formula  space group  system  functional  result
hexagonal In$_3$RhMg$_2$  P6$_3$/mmc  -  r²SCAN  spectral reflectance R(λ) at 450 nm 63 %; spectral reflectance R(λ) at 550 nm 63 %; spectral reflectance R(λ) at 633 nm 60 %; spectral reflectance R(λ) at 650 nm 59 %
Sc8Ru2Ag  Imm2  99Ru Mössbauer spectrum  r²SCAN  isomer shift at Ru nuclei with respect to a metallic Ru absorber 0.17 mm/s; nuclear quadrupole coupling constant of ruthenium 0.92 mm/s; electric field gradient V$_{zz}$ at Ru 11.8 ×10²¹ V/m²; asymmetry parameter of the electric field gradient at Ru 0.48
orthorhombic BiOF  Pbcm  -  r²SCAN  m$_e$* (DOS) 0.56 m₀; N$_c$ at 300 K 1e+19 cm^-3; spacing of the two lowest CBs 0.88 eV; hole effective mass m$_h$* 3.0 m₀; m*$_{DOS}$,h 5.0 m₀; effective density of states in the valence band at 300 K 2.8e+20 cm^-3
trigonal CrCaCsCl$_6$  P312  -  r2SCAN+U+rVV10  mean Bader atomic volume of cesium 38.7 Å^3; mean Bader atomic volume of calcium 13.1 Å^3; mean Bader atomic volume of chromium 9.2 Å^3; mean Bader atomic volume of chlorine 32.7 Å^3
cubic SnOsTaLi  F$\bar{4}$3m  -  r²SCAN  energy above the hull (EAH) 20 meV atom⁻¹; cohesive energy (E$_{coh}$) 5.57 eV/atom; mass density 13.08 g/cc; formation enthalpy with spin-orbit coupling -0.336 eV/atom
orthorhombic Sn$_2$Pt$_2$Mg  Pmmn  -  r²SCAN  interband imaginary permittivity ε″ at 0.5 eV 39; interband imaginary permittivity ε″ at 0.75 eV 30; interband imaginary permittivity ε″ at 1 eV 30; interband imaginary permittivity ε″ at 1.25 eV 26; interband imaginary permittivity ε″ at 1.5 eV 25; interband imaginary permittivity ε″ at 2 eV 18
tetragonal RuZrSc$_4$  P4/mmm  -  r²SCAN  position of the reflectivity dip 510 nm; reflectivity at the bottom of the spectral dip 43 %
tetragonal CrNbTa$_2$  P4/mmm  -  r²SCAN  real permittivity ε′ at 633 nm -2.0; imaginary dielectric function ε$_2$(633 nm) 20
tetragonal Mn$_2$ZrGe$_2$  I4/mmm  -  r²SCAN  interband imaginary permittivity ε″ at 3 eV 12; interband imaginary permittivity ε″ at 5 eV 10
monoclinic ZrAg$_3$CsTe$_4$  P2$_1$/m  -  r2SCAN+rVV10  Cs 5p electron count per atom (filled states) 6.0; mean energy of the filled cesium 5p states measured from the valence band edge -8.71 eV; Ag 4d electron count per atom (filled states) 9.9; mean energy of the filled silver 4d states measured from the valence band edge -4.27 eV; Zr 4d electron count per atom (filled states) 3.0; mean energy of the filled zirconium 4d states measured from the valence band edge -2.19 eV
MoFe3  Fm-3m  -  r²SCAN  position of the reflectivity dip 480 nm; reflectivity at the bottom of the spectral dip 54 %
Tl3PbMn2Cl9  P-3m1  -  r2SCAN+U+rVV10  cell volume per atom 28 Å3/atom
tetragonal Au$_3$BaAs  I4mm  -  r²SCAN  Ba 5p electron count per atom (filled states) 6.0; barycentre of the filled part of the Ba 5p band referenced to the Fermi energy -13.78 eV; Au 5d electron count per atom (filled states) 9.7; barycentre of the filled part of the Au 5d band referenced to the Fermi energy -4.51 eV; As 4s electron count per atom (filled states) 1.8; barycentre of the filled part of the As 4s band referenced to the Fermi energy -11.30 eV
orthorhombic Zr$_2$K$_2$O$_5$  Pnna  -  r²SCAN  mean Bader atomic volume of potassium 18.8 Å^3; mean Bader atomic volume of zirconium 10.4 Å^3; mean Bader atomic volume of oxygen 15.9 Å^3
trigonal PtAgKF$_6$  P$\bar{3}$1c  -  r²SCAN  effective mass of electrons in the (001) plane 2.1 m₀; electron effective mass along c 1.8 m₀
tetragonal ordered Ta$_{2.5}$Nb$_{0.5}$W$_2$  P4/mmm  -  r²SCAN  interband imaginary permittivity ε″ at 0.5 eV 76; interband imaginary permittivity ε″ at 0.75 eV 26; interband imaginary permittivity ε″ at 1 eV 18; interband imaginary permittivity ε″ at 1.25 eV 17; interband imaginary permittivity ε″ at 1.5 eV 17; interband imaginary permittivity ε″ at 2 eV 15